Simulation summary

Within r²SCAN on HSE06 geometries, Sc at the Zr position paired with Ga at the Zr position in baddeleyite (ZrO2) (charge -1, spin 1/2, about C1 symmetry, nucleus: O with 1 Ga at 1.92 Å and 2 Zr at 2.03 to 2.15 Å, 2.73 Å from the atom with the most spin) (remark: this charge is never the stable one) is found to have a ¹⁷O quadrupole coupling constant of -2.04 MHz and a spin density integrated over the atom's Voronoi cell of 0.029 electrons.